Simulation summary

[HSE06] monoclinic hafnium(IV) oxide, Ba_Hf–W_Hf center, charge +1, spin 1/2, about C1 symmetry, nucleus: Ba with 8 O at 2.41 to 3.27 Å, part of the defect, 4.43 Å from the atom with the most spin (remark: a lower, rearranged state exists): Ba-137 NQCC = -115 MHz, quadrupole asymmetry parameter = 0.52, atomic spin population (Voronoi partitioning) = 0.021 electrons, l = 0 projected spin population in the atom's PAW sphere = 0.002 electrons, p-orbital spin population in the atom's PAW sphere = 0.014 electrons, d-orbital spin population in the atom's PAW sphere = 0.008 electrons